DFT results

According to r2SCAN on HSE06 geometries, Mg on Si's site next to interstitial Li in α-quartz SiO2 (P3221) (charge 0, spin 1/2, about C1 symmetry, nucleus: Si with 4 O at 1.60 to 1.63 Å, 3.73 Å from the atom with the most spin) has a net spin on the atom (in its Voronoi cell) of 0.000 electrons.
According to r2SCAN on HSE06 geometries, the point defect Ir_Al in wurtzite aluminum nitride (charge -2, spin 1, about C3v symmetry, nucleus: Ir with 4 N at 2.03 to 2.25 Å, part of the defect and with the most spin) has a net spin on the atom (in its Voronoi cell) of 1.270 electrons.
According to r2SCAN on HSE06 geometries, the point defect Au_Si in 4H-silicon carbide (4H polytype, charge -1, spin 1, on the hexagonal site of Si, about Cs symmetry, nucleus: C with 3 Si at 1.82 to 1.85 Å and 1 Au at 2.13 Å, 2.13 Å from the atom with the most spin) (remark: the ground state is unsure) has a net spin on the atom (in its Voronoi cell) of 0.307 electrons.
At the r2SCAN on HSE06 geometries level, Al on Ti's site next to interstitial H in tetragonal SrTiO3 (I4/mcm) (charge +1, spin 1/2, about C1 symmetry, nucleus: Sr with 1 H at 2.44 Å and 11 O at 2.54 to 2.87 Å, 2.85 Å from the atom with the most spin) (remark: some of the distortion may be the host's own) shows a net spin on the atom (in its Voronoi cell) of -0.004 electrons.
At the r2SCAN on HSE06 geometries level, the point defect Re_Si in β-silicon nitride (charge 0, spin 1/2, about Cs symmetry, nucleus: Si with 4 N at 1.72 to 1.74 Å, 3.31 Å from the atom with the most spin, mean of 2 alike) shows a net spin on the atom (in its Voronoi cell) of 0.008 electrons.
At the DD-PBE0 on HSE06 geometries level, Ta_Hf-H_i in HZO (HfZrO4) (Pc) (polar orthorhombic phase, Hf and Zr in alternate (001) planes, charge -1, spin 1/2, about C1 symmetry, nucleus: Zr with 7 O at 2.03 to 2.27 Å, 3.42 Å from the atom with the most spin) shows a net spin on the atom (in its Voronoi cell) of 0.010 electrons.
At the r2SCAN on HSE06 geometries level, In_Hf-Si_Hf in monoclinic hafnium oxide (charge 0, spin 1/2, about C1 symmetry, nucleus: Hf with 7 O at 2.05 to 2.23 Å, 3.1 Å from the atom with the most spin) (remark: a lower, rearranged state exists) shows a net spin on the atom (in its Voronoi cell) of -0.004 electrons.
At the DD-PBE0 on HSE06 geometries level, the point defect Cu_i in silicon-I (charge 0, spin 1/2, about Td symmetry, nucleus: Si with 4 Si at 2.35 to 2.36 Å, 9.73 Å from the atom with the most spin, mean of 12 alike) (remark: probably depends on the cell's size) shows a net spin on the atom (in its Voronoi cell) of 0.005 electrons.
At the r2SCAN on HSE06 geometries level, Ti_Hf-v_O in hafnon (hafnium silicate) (charge -1, spin 1/2, about Cs symmetry, nucleus: Si with 3 O at 1.68 to 1.69 Å, 3.37 Å from the atom with the most spin) shows a net spin on the atom (in its Voronoi cell) of -0.015 electrons.
According to r2SCAN on HSE06 geometries, N_O-N_O in zircon (ZrSiO4) (charge +1, spin 1/2, about C1 symmetry, nucleus: Si with 3 O at 1.60 to 1.61 Å and 1 N at 1.78 Å, 1.78 Å from the atom with the most spin) (remark: a lower, rearranged state exists) has a net spin on the atom (in its Voronoi cell) of 0.008 electrons.
At the r2SCAN on HSE06 geometries level, the point defect W_Si in zinc-blende SiGe (an ordered alloy, charge 0, spin 1, about Td symmetry, nucleus: Si with 4 Ge at 2.40 Å, 3.95 Å from the atom with the most spin, mean of 12 alike) shows a net spin on the atom (in its Voronoi cell) of 0.020 electrons.
According to r2SCAN on HSE06 geometries, Al_Ge-Si_Ge in rutile germanium dioxide (charge 0, spin 1/2, about Cs symmetry, nucleus: Si with 6 O at 1.75 to 1.94 Å, part of the defect, 1.94 Å from the atom with the most spin) has a net spin on the atom (in its Voronoi cell) of -0.010 electrons.
According to r2SCAN on HSE06 geometries, S_Ge-O_i in alpha-germanium (at the measured lattice, charge +1, spin 1/2, about C1 symmetry, nucleus: Ge with 4 Ge at 2.43 to 2.45 Å, 2.43 Å from the atom with the most spin) has a net spin on the atom (in its Voronoi cell) of 0.035 electrons.
According to HSE06 hybrid DFT, Pt on Mg's site in MgO (Fm-3m) (charge -1, spin 1/2, about D4h symmetry, nucleus: Pt with 6 O at 2.24 to 2.45 Å, part of the defect and with the most spin) has a net spin on the atom (in its Voronoi cell) of 0.747 electrons, a net s spin on the atom (in its PAW sphere) of -0.008 electrons, a net p spin on the atom (in its PAW sphere) of 0.001 electrons and a net d spin on the atom (in its PAW sphere) of 0.766 electrons.
According to r2SCAN on HSE06 geometries, the point defect Li_C in diamond (carbon) (charge 0, spin 3/2, about C3v symmetry, nucleus: C with 4 C at 1.53 to 1.55 Å, 5.3 Å from the atom with the most spin, mean of 3 alike) has a net spin on the atom (in its Voronoi cell) of 0.036 electrons.
At the PBEsol on HSE06 geometries level, Ga_Zr-v_O in m-zirconia (charge 0, spin 1/2, on the O site with 3 Zr at a mean 2.09 Å, about C1 symmetry, nucleus: Zr with 6 O at 2.04 to 2.28 Å, 3.48 Å from the atom with the most spin) (remark: this charge is never the stable one) shows a net spin on the atom (in its Voronoi cell) of 0.205 electrons.
According to DD-PBE0 on HSE06 geometries, Al_Y-Si_Y in C-type yttrium oxide (charge 0, spin 1/2, on the Y site with 6 O at a mean 2.28 Å and the Y site with 6 O at a mean 2.28 Å, about C1 symmetry, nucleus: Al with 5 O at 1.84 to 2.08 Å, part of the defect, 5.55 Å from the atom with the most spin) (remark: this charge is never the stable one) has a net spin on the atom (in its Voronoi cell) of 0.000 electrons.
According to PBEsol on HSE06 geometries, Y on La's site next to Y on La's site in hexagonal La2O3 (P-3m1) (charge -1, spin 1/2, about C1 symmetry, nucleus: Y with 7 O at 2.22 to 2.95 Å, part of the defect, 5.26 Å from the atom with the most spin) (remark: the defect's images may have set the spin's place) has a net spin on the atom (in its Voronoi cell) of 0.043 electrons.
At the HSE06 hybrid DFT level, the point defect Fe_In in cubic indium phosphide (F-43m) (charge -1, spin 2, about D2d symmetry, nucleus: In with 4 P at 2.56 Å, 8.34 Å from the atom with the most spin, mean of 4 alike) shows a net spin on the atom (in its Voronoi cell) of 0.001 electrons and a net p spin on the atom (in its PAW sphere) of 0.001 electrons.
According to r2SCAN on HSE06 geometries, the point defect Au_Ga in zinc-blende gallium phosphide (charge +1, spin 3/2, about Td symmetry, nucleus: P with 4 Ga at 2.36 to 2.37 Å, 5.95 Å from the atom with the most spin, mean of 12 alike) (remark: the ground state is unsure) has a net spin on the atom (in its Voronoi cell) of 0.041 electrons.
According to PBEsol on HSE06 geometries, Ta on Ga's site in zinc-blende GaAs (F-43m) (charge +1, spin 1/2, about D2d symmetry, nucleus: Ga with 4 As at 2.44 to 2.48 Å, 4.05 Å from the atom with the most spin, mean of 8 alike) has a net spin on the atom (in its Voronoi cell) of 0.018 electrons.
At the PBEsol on HSE06 geometries level, Cr on Al's site in alpha-Al2O3 (R-3c) (charge +1, spin 1, about C1 symmetry, nucleus: Al with 6 O at 1.83 to 2.01 Å, 2.83 Å from the atom with the most spin, mean of 2 alike) shows a net spin on the atom (in its Voronoi cell) of 0.003 electrons.